Calculated properties

When rhombohedral CaLaAsTe in R3m, #160 is calculated with PET-OMAD-S (machine-learned potential), the bulk modulus K is 43 GPa.
We ran PET-OMAD-S (machine-learned potential) on PtRh in Pmmn and found that its bulk modulus K is 278 GPa.
We ran PET-OMat-S (machine-learned potential) on orthorhombic Ti2NbN3 in Immm, #71 and found that its bulk modulus K is 280 GPa.
We ran PET-MAD-S 1.6+D3(BJ) (machine-learned potential) on orthorhombic Fr2SeS2 in Cmc21, #36 and found that its bulk modulus K is 12 GPa.
When orthorhombic HfZr2Ru3Fe3Si3 in Imm2, #44 is calculated with MACE-MPA-0 (machine-learned potential), the bulk modulus K is 200 GPa.
We ran SevenNet-l3i5 (machine-learned potential) on tetragonal LaRu2Ga2B in P4/mmm, #123 and found that its bulk modulus K is 123 GPa.
We ran DFT-PBEsol on Ag2GaAlO4 in Pnnm and found that its bulk modulus K is 163 GPa.
When cubic Ba2MgCrO6 in Fm-3m, #225 is calculated with DFT-PBEsol, the bulk modulus K is 137 GPa.
When cubic HfZnCuAl in F-43m, #216 is calculated with HISS, the bulk modulus K is 126 GPa.
When cubic MgZrAuAg in F-43m, #216 is calculated with DFT-PBEsol, the bulk modulus K is 118 GPa.
When MgCu2SiSSe3 in Cm is calculated with MACE-MPA-0 (machine-learned potential), the bulk modulus K is 62 GPa.
When orthorhombic Sc2ZnAl3 in Pmm2, #25 is calculated with MACE-MPA-0 (machine-learned potential), the bulk modulus K is 77 GPa.
We ran DFT-r2SCAN on trigonal SrMg5As4 in P-3m1, #164 and found that its bulk modulus K is 56 GPa.
When tetragonal CdZnGeSe4 in I-4, #82 is calculated with PET-MAD-S 1.6+D3(BJ) (machine-learned potential), the bulk modulus K is 41 GPa.
When GaAl2B2N5 in Imm2 is calculated with optPBE-vdW, the bulk modulus K is 233 GPa.
When orthorhombic Sr2GaGe in Amm2, #38 is calculated with PET-MAD-S 1.6 (machine-learned potential), the bulk modulus K is 38 GPa.
We ran PET-OMAD-S (machine-learned potential) on rhombohedral HgGa2Se2 in R-3m, #166 (remark: doubtful: it relaxed to a cell whose proportions differ from the given one's by over 8%) and found that its bulk modulus K is 20 GPa.
We ran DFT-PBEsol on tetragonal ZrTiZn2Si4 in P4mm, #99 and found that its bulk modulus K is 128 GPa.
We ran PET-MAD-S 1.6 (machine-learned potential) on rhombohedral GaAl6As5P2 in R3m, #160 and found that its bulk modulus K is 71 GPa.
We ran SevenNet-l3i5+D3(BJ) (machine-learned potential) on BiScSb2S6 in R3m and found that its bulk modulus K is 39 GPa.
When tetragonal Zn4Cu in I4/mmm, #139 is calculated with DFT-PBEsol, the bulk modulus K is 103 GPa.
We ran DFT-HSE06 on tetragonal CaAg2InS4 in I-42m, #121 and found that its bulk modulus K is 54 GPa.
When orthorhombic Sr3ZnCuO5 in Imm2, #44 is calculated with DFT-PBEsol, the bulk modulus K is 109 GPa.
We ran MACE-MPA-0 (machine-learned potential) on tetragonal MnNi5 in P4/mmm, #123 (remark: not the ground state) and found that its bulk modulus K is 169 GPa.
We ran PET-MAD-S 1.6+D3(BJ) (machine-learned potential) on monoclinic AgCuGa2Te3S in Cm, #8 and found that its bulk modulus K is 55 GPa.
We ran PET-OMat-S (machine-learned potential) on tetragonal Sr2PtAu in P4/mmm, #123 and found that its bulk modulus K is 45 GPa.
We ran DFT-r2SCAN on orthorhombic ZnZrTa in Cmme, #67 (remark: doubtful) and found that its bulk modulus K is 124 GPa.
We ran PET-OMat-S (machine-learned potential) on orthorhombic ZrGeO4 (zirconium germanate) in Pmn21, #31 and found that its bulk modulus K is 197 GPa. In the lab, ZrGeO4 (I41/a) shows a bulk modulus of 238 GPa.
We ran DFT-r2SCAN on triclinic AuCuInGaTe3Se in P1, #1 and found that its bulk modulus K is 36 GPa.
When cubic HfRuIrAl in F-43m, #216 is calculated with vdW-DF2, the bulk modulus K is 185 GPa.
When rhombohedral As2S2Se in R-3m, #166 is calculated with rVV10, the bulk modulus K is 43 GPa.
When Ag2Zn2In2Se3S3 in P1 is calculated with SevenNet-0+D3(BJ) (machine-learned potential), the bulk modulus K is 56 GPa.